DFT results

amorphous InGaZnO4 with one O atom replaced by N, original O-site coordination: Ga, Zn and In at 1.81, 2.00 and 2.10 Å, respectively; DD-PBE0 (remark: a learned potential made the glass; not checked against measurements, and a related check on crystals missed; a single hole may be bound too weakly; one site in one model); transition level below conduction band (+1/0) 1.06 eV; transition level below conduction band (0/-1) 1.13 eV; transition level above valence band (+1/0) 2.24 eV; transition level above valence band (0/-1) 2.17 eV
amorphous indium gallium oxide (1:2 In:Ga) with one O replaced by N, oxygen site, original nearest neighbors: Ga 1.78 Å, In 2.05 Å, In 2.12 Å; hybrid DFT (HSE06) (remark: a learned potential made the glass; not checked against measurements, and a related check on crystals missed; a single hole may be bound too weakly; one site in one model; includes a lasting rearrangement of the glass); transition level below conduction band (+1/0) 2.05 eV; transition level above valence band (+1/0) 0.75 eV